MS-PBEl run on Cr4Ru in I4/m, +1% (001) biaxial strain finished: density of states within about 0.2 eV of the Fermi energy = 1.094 states/eV per atom, strain energy per atom = 3.990 meV/atom, average in-plane stress (tensile positive) = 5.180 GPa
r2SCAN-L run on ordered Zr0.5Ti0.5N in P-3m1 finished: enthalpy of formation = -1.74 eV per atom
DFT-PBEsol run on beta-gallium oxide in C2/m, -2.4% (100) biaxial strain finished: lowest optical-branch frequency at the BZ center (negative for an imaginary mode) = 99.08 1/cm, one-third of the trace of the high-frequency dielectric tensor = 4.122, orientationally averaged refractive index in the long-wavelength limit = 2.030; vs lab value: unstrained Ga2O3 (C2/m): refractive index = 1.92 (at 589 nm); unstrained Ga2O3 (β, C2/m): electronic permittivity = 3.57
DFT (LDA) run on ordered Sr0.5Ca0.5O in P4/mmm, fixed CaCdO2 cell finished: lowest optical-branch frequency at the BZ center (negative for an imaginary mode) = 131.9 1/cm
DFT-PBEsol run on SrCa2As2P in Amm2 finished: mean atomic volume = 26.2 Å³ per atom
HSE12 run on Pt5Mg in P4/mmm, fixed Pt5Ag cell finished: calculated E_g = 0.00 eV
DFT-PBEsol run on Cs6Ag3AuI2 in I4mm finished: orientationally averaged effective hole mass (harmonic average) = 0.201 m0, G_Hill = 6.85 GPa, aggregate Young's modulus Y (VRH) = 17.05 GPa, ω_max(Γ) of the simulation cell = 74.74 1/cm, enthalpy of mixing ΔH_mix from the P4/mmm end members Cs3Au2I and Cs3Ag2I = 1.277 meV/atom, Poisson's ratio (Voigt–Reuss–Hill average) = 0.244
CAM-B3LYP run on NaGaSi in P63/mmc finished: calculated minimum direct band gap = 3.022 eV
HSEsol+SOC run on Ti2RhC in P63/mmc, fixed V2RhC cell finished: density of states within about 0.2 eV of the Fermi energy = 0.297 states/eV per atom
DFT-PBEsol run on InO (indium monoxide) in I4/mmm finished: calculated minimum direct band gap = 0.539 eV
DD-r2SCANH run on α-strontium metasilicate in C2/c, +3.6% (001) biaxial strain finished: calculated minimum direct band gap = 8.432 eV
DFT-PBEsol run on Ga5Al2SbAs6 in R3m, +2% uniaxial deformation along [11-20] finished: lowest optical-branch frequency at the BZ center (negative for an imaginary mode) = 30.94 1/cm
DFT-PBEsol run on Cs2Li3I5 in C2/m, at 4 GPa finished: mean atomic volume = 30.7 Å³ per atom
DFT-r2SCAN run on Mo3SSe3Te2 in P3m1, fixed Zr3SSe3Te2 cell finished: density of states within about 0.2 eV of the Fermi energy = 0.558 states/eV per atom, spin polarization ratio near the Fermi energy = 94.16 %, largest on-site spin moment = 2.068 Bohr magnetons
r2SCAN+rVV10 run on PbB2SO2F2 in Cm finished: ω_max(Γ) of the simulation cell = 1053 1/cm
DFT-HSE06 run on CsNaLi2Te2 in P4mm finished: mean atomic volume = 32.7 Å³ per atom